crystal & symmetry & system & method & remark & atomic volume change ΔΩ/Ω0 [%] \\
\hline
rutile MnF2 & No. 136 & point defect Se(F), 1/16 substitution & DFT-PBEsol & doubtful & 3.141 \\
tetragonal TiNbN2 & No. 141 & point defect Ta(Nb), 10% Ta-doped & DFT (r2SCAN) & - & 0.103 \\
tetragonal ordered Hf0.5Zr0.5O2 & No. 115 & point defect Cu(Zr), 1/4 substitution & DFT-PBE & doubtful & -1.887 \\
trigonal Ag5Pb2O6 & No. 162 & point defect As(Pb), 25% As-doped & DFT-PBE & doubtful & -3.368 \\
zinc-blende GaAs & - & point defect Si(As), 25% Si-doped & DFT (r2SCAN) & doubtful & -0.765 \\
orthorhombic Mg2SnSe3 & No. 71 & point defect Bi(Sn), 1/5 substitution & DFT (r2SCAN) & - & 0.601 \\
η2-AlCu & - & point defect Zn(Cu) (site 2 of 3), 20% Zn-doped & DFT (r2SCAN) & doubtful: two programs disagree under PBEsol & 2.821 \\
Zn2STe & P3m1 & Al substituting for Zn (next to 4 Te), 25% Al & DFT (r2SCAN) & doubtful & 2.513 \\